{"formula": "InAu₂Cu₂", "sg": "C2/m", "xc": "DFT-r2SCAN", "CIE L*": 83, "color coordinate a*": 5, "b* (CIELAB color)": 4, "C* value in CIELAB color space": 6}
{"formula": "AgMgBaSb₂", "sg": "I4̄m2", "xc": "r2SCAN+rVV10", "CIE L*": 70, "color coordinate a*": -1, "b* (CIELAB color)": -7, "C* value in CIELAB color space": 7}